Calculations on a CuInP2S6-type monolayer of CuInP2Se6 (at +1% biaxial strain, uniform polarization reversal at fixed lattice, starting with the dipole pointing up, s is the path length over all atoms) with r2SCAN+rVV10 (remark: not checked against measurements) yield an out-of-plane displacement of the mobile cation from the layer midplane, positive upward, at s = 0.24 Å of 1.08 Å, an out-of-plane displacement of the mobile cation from the layer midplane, positive upward, at s = 0.48 Å of 0.86 Å, an out-of-plane displacement of the mobile cation from the layer midplane, positive upward, at s = 0.73 Å of 0.64 Å, an out-of-plane displacement of the mobile cation from the layer midplane, positive upward, at s = 1.01 Å of 0.39 Å, an out-of-plane displacement of the mobile cation from the layer midplane, positive upward, at s = 1.25 Å of 0.19 Å and an out-of-plane displacement of the mobile cation from the layer midplane, positive upward, at s = 1.51 Å of 0.00 Å.